Computed values

Formula; Space group; Case; Functional; Remark; Result
Al2 Cd1 Se4; I4̄2m; on the lattice of CuAl2Se4; DFT-r2SCAN; -; "mean NN distance 2.403 Å; average distance from the Cd site to its 4 nearest neighbors 2.580 Å"
Au1 Cu1 F6; R3̄; -; DFT-r2SCAN; doubtful: two programs disagree under PBEsol; mean NN distance 1.950 Å
half-Heusler TaIrGe; -; +2.4% biaxial strain in the (110) plane, other dimensions held; DFT-r2SCAN; -; "mean NN distance 2.622 Å; shortest bond length from Ta to its first coordination sphere 2.621 Å; maximum distance from Ta to its first-shell neighbors 2.647 Å"
Ba2 O6 Sc1 Ta1; I4/mmm; on the lattice of Ba2YTaO6; DFT-HSE06; -; "mean NN distance 2.233 Å; average distance from the Sc site to its 6 nearest neighbors 2.190 Å"
Ca2 O6 Ti1 Zr1; C2/m; on the lattice of Sr2ZrTiO6; DFT-r2SCAN; -; "mean NN distance 2.095 Å; average distance from the Ca site to its 5 nearest neighbors 2.478 Å"
MgHgS2; Pmmn; on the lattice of MgCdS2; DFT-r2SCAN; -; "mean NN distance 2.601 Å; average distance from the Hg site to its 6 nearest neighbors 2.729 Å"
Co1 Cr2; Fd3̄m; -1.5% biaxial strain in the (111) plane, other dimensions held; DFT-r2SCAN; -; "mean NN distance 2.382 Å; shortest bond length from Cr to its first coordination sphere 2.249 Å; maximum distance from Cr to its first-shell neighbors 2.272 Å"
Ag1 Cu8; I4/mmm; +2.4% biaxial strain in the (001) plane, other dimensions held; DFT-r2SCAN; -; "mean NN distance 2.549 Å; shortest bond length from Ag to its first coordination sphere 2.708 Å; maximum distance from Ag to its first-shell neighbors 2.782 Å"
NaCaAlH6; F-43m; on the lattice of NaSrAlH6; DFT-r2SCAN; -; "mean NN distance 1.935 Å; average distance from the Ca site to its 12 nearest neighbors 2.615 Å"
Hf2 N6 Nb1 Zr3; P3m1; on the lattice of Zr3Ti2NbN6; DFT-r2SCAN; -; "mean NN distance 2.209 Å; average distance from the Hf site to its 6 nearest neighbors 2.198 Å"
Ag1 Al4 Cu1; R3̄m; on the lattice of RuCuAl4; DFT-r2SCAN; -; "mean NN distance 2.454 Å; average distance from the Ag site to its 8 nearest neighbors 2.570 Å"
Ag1 Bi1 Ca1 Sr1; F4̄3m; on the lattice of SrCaAgSb; DFT-r2SCAN; -; "mean NN distance 3.354 Å; average distance from the Bi site to its 8 nearest neighbors 3.354 Å"
Lu2Pt2Al; Immm; on the lattice of Lu2Ni2Al; DFT-r2SCAN; -; "mean NN distance 2.595 Å; average distance from the Pt site to its 10 nearest neighbors 2.738 Å"
Nb8 Tl1; Fmmm; on the lattice of Nb8Al; DFT-r2SCAN; -; "mean NN distance 2.797 Å; average distance from the Tl site to its 14 nearest neighbors 3.043 Å"
FeSi2; P4/mmm; -2.4% biaxial strain in the (001) plane, other dimensions held; DFT-r2SCAN; -; "mean NN distance 2.316 Å; shortest bond length from Fe to its first coordination sphere 2.317 Å; maximum distance from Fe to its first-shell neighbors 2.317 Å"
vacancy-ordered double perovskite Rb₂PbCl₆; -; on the lattice of Rb2PoCl6; DFT-r2SCAN; -; "mean NN distance 2.797 Å; average distance from the Pb site to its 6 nearest neighbors 2.544 Å"
Bi1 Ru1 Ta1; F4̄3m; on the lattice of TaRuSb; DFT-r2SCAN; -; "mean NN distance 2.666 Å; average distance from the Bi site to its 4 nearest neighbors 2.666 Å"
Mg1 O5 Ti2; Cmcm; on the lattice of MgCr2O5; DFT-r2SCAN; -; "mean NN distance 1.885 Å; first-shell ⟨d⟩ at the Ti site 1.787 Å"
Bi1 Ti1 Zn1; I4/mmm; +3.6% shear strain between [110] and [001]; DFT-r2SCAN; -; "mean NN distance 2.830 Å; shortest bond length from Ti to its first coordination sphere 2.765 Å; maximum distance from Ti to its first-shell neighbors 3.019 Å"
Ge1 H1 In1 Sr1; P3m1; on the lattice of SrInSnH; DFT-HSE06; -; "mean NN distance 2.355 Å; average distance from the Ge site to its 3 nearest neighbors 2.789 Å"
K2ThSnS4; P2/m; on the lattice of Rb2ThSnS4; DFT-HSE06; -; "mean NN distance 2.952 Å; average distance from the K site to its 6 nearest neighbors 3.350 Å"
HfMo3N4; Pm-3m; on the lattice of HfTi3N4; DFT-r2SCAN; -; "mean NN distance 2.163 Å; average distance from the Mo site to its 6 nearest neighbors 2.163 Å"
O6 Pd2 Ti1; P3̄1m; on the lattice of ZrPd2O6; DFT-r2SCAN; -; "mean NN distance 2.032 Å; average distance from the Ti site to its 6 nearest neighbors 2.047 Å"
Al1 Mo2 Sb3; P4̄m2; on the lattice of Nb2AlSb3; DFT-r2SCAN; -; "mean NN distance 2.819 Å; average distance from the Mo site to its 9 nearest neighbors 2.901 Å"